cubic gallium arsenide (GaAs) (#216), relaxed [100] tensile loading at a fixed hydrostatic pressure of −2 GPa, stress and strain measured from equilibrium at that pressure
functional: HSE06 on r²SCAN geometries
remark: on a coarse k-mesh that may miss the band edges
band-gap energy at the highest point of the r2SCAN stress–strain curve: 0.00 eV

Si (Fd-3m), under a constant hydrostatic tension of 2 GPa, in shear on (111) along [11-2], other stresses relaxed, stress and strain counted from the hydrostatic state
functional: r2SCAN meta-GGA
remark: on a coarse k-mesh that may miss the band edges
band-gap energy at the highest point of the r2SCAN stress–strain curve: 0.00 eV